Calculations on aqueous [CrF4(OH)(H2O)]²⁻ (octahedral, quartet) with ωB97M-V/SMD//B3LYP-D4 with no outer waters yield a minimum Cr–F Wiberg bond order of 0.39, a max Wiberg BO for Cr–F bonds of 0.40, a chromium–hydroxo Wiberg bond order (WBO) of 0.54 and a Cr–O(water) Wiberg bond order of 0.20.
Calculations on aqueous-phase [CrOF₄(H₂O)] (six-coordinate, distorted octahedral, singlet spin state) with ωB97M-V/SMD//B3LYP-D4 with no outer waters yield a minimum Cr–F Wiberg bond order of 0.72, a max Wiberg BO for Cr–F bonds of 0.73, a Cr–O(oxo) Wiberg bond order of 2.17 and a Cr–O(water) Wiberg bond order of 0.14.
With ωB97M-V/SMD//B3LYP-D4 with no outer waters, we obtain for aqueous-phase [CrF₃(H₂O)₃] (geometry: octahedral, multiplicity: 4) (remark: a structure keeps a stray imaginary mode) a minimum Cr–F Wiberg bond order of 0.46, a max Wiberg BO for Cr–F bonds of 0.51, a smallest Wiberg bond order among the Cr–OH2 bonds of 0.26 and a highest WBI among the Cr–H2O bonds of 0.30.